Relaxed structures from a DFT study of an SnS-type monolayer of SnTe; at +4% strain along the zigzag axis with the other axis held

They can include metastable forms, forms that only their symmetry keeps from distorting, and reference structures, such as a clean host or a free molecule. Many lattices were held, and may come from another functional.

A free-standing sheet (2 Sn and 2 Te atoms), relaxed in r2SCAN+rVV10:
4
Lattice="4.6051 0 0 0 4.6805 0 0 0 18" pbc="T T F"
Te 1.274 0 7.132
Sn 2.783 2.34 8.28
Sn 4.515 0 9.72
Te 1.419 2.34 10.868

A free-standing sheet (2 Sn and 2 Te atoms), relaxed in r2SCAN:
4
Lattice="4.6895 0 0 0 4.6852 0 0 0 18" pbc="T T F"
Te 1.317 0 7.135
Sn 2.819 2.343 8.3
Sn 4.612 0 9.7
Te 1.425 2.343 10.865

A free-standing sheet (2 Sn and 2 Te atoms), relaxed in PBEsol:
4
Lattice="4.4731 0 0 0 4.6521 0 0 0 18" pbc="T T F"
Te 1.177 0 7.149
Sn 2.731 2.326 8.214
Sn 4.358 0 9.786
Te 1.439 2.326 10.851

A free-standing sheet (2 Sn and 2 Te atoms), relaxed in LDA:
4
Lattice="4.4359 0 0 0 4.6134 0 0 0 18" pbc="T T F"
Te 1.159 0 7.171
Sn 2.723 2.307 8.207
Sn 4.307 0 9.793
Te 1.435 2.307 10.829
